DFT results

According to DFT (PBE), a neutral Al monovacancy (site 1 of 2) in Al<sub>2</sub>GaN<sub>3</sub> (#146) (calculated in a cell of 48 atoms) has an average outward displacement of the defect's nearest neighbors of 0.201 Å and a largest displacement of a host atom of 0.245 Å.
According to r2SCAN meta-GGA, a neutral P monovacancy in chalcopyrite GeP<sub>2</sub>Zn (calculated in a cell of 32 atoms) has an average outward displacement of the defect's nearest neighbors of 0.060 Å and a largest displacement of a host atom of 0.398 Å.
At the DFT (PBEsol) level, neutral Ga on the Al site (site 2 of 4) in ordered Al<sub>0.8</sub>Ga<sub>0.2</sub>N (#160) (calculated in a cell of 40 atoms) shows an average outward displacement of the defect's nearest neighbors of 0.045 Å and a largest displacement of a host atom of 0.054 Å.
According to r2SCAN meta-GGA, a neutral Th monovacancy (next to 4 Ge and 3 Si) in ordered ThSi<sub>0.5</sub>Ge<sub>0.5</sub> (#26) (calculated in a cell of 32 atoms) has an average outward displacement of the defect's nearest neighbors of 0.036 Å and a largest displacement of a host atom of 0.241 Å.
At the DFT (PBE) level, neutral Ge on the Se site in AuGaGeSe<sub>4</sub> (#82) (calculated in a cell of 35 atoms) shows an average outward displacement of the defect's nearest neighbors of 0.027 Å and a largest displacement of a host atom of 0.325 Å.
According to DFT (PBEsol), a neutral As monovacancy in AsIn<sub>3</sub>Sb<sub>2</sub> (#119) (calculated in a cell of 30 atoms) has an average outward displacement of the defect's nearest neighbors of -0.279 Å and a largest displacement of a host atom of 0.312 Å.
At the DFT (PBE) level, neutral Sn on the I site in As<sub>3</sub>ClI<sub>2</sub>Sn<sub>6</sub> (#12) (calculated in a cell of 36 atoms) shows an average outward displacement of the defect's nearest neighbors of -0.195 Å and a largest displacement of a host atom of 0.502 Å.
According to DFT (PBEsol), a neutral Mo-on-Ti antisite in Ti2WMoAl12 (I4/mmm) (32-atom cell) has an average outward displacement of the defect's nearest neighbors of 0.003 Å and a largest displacement of a host atom of 0.043 Å.